Fe2Cl7 (P-31m) by r2SCAN+rVV10 → magnetic moment 1.0 μ_B/atom
LuSbTe (P4/nmm) by DFT-r2SCAN → cell volume per atom 27 Å³/atom
CeOF2 (P6_3/mmc, #194) by r2SCAN+rVV10 → E_f -3.9 eV per atom
BeP2O6 (I-42d) by DD-r2SCANH → calculated band gap E_g 11.1 eV
HoLu(BO3)2 (P-1) by DFT-PBE → cell volume per atom 11 Å³/atom
CaMo2O4 (Fd-3m, #227) by r2SCAN+U → E_f -2.4 eV per atom
CaPd2P2 (I4/mmm, #139) by DFT-r2SCAN → elastic shear modulus 51 GPa, Young's modulus 135 GPa
Cs2HgSnS4 (I-42m, #121) by r2SCAN+rVV10 → cell volume per atom 30 Å³/atom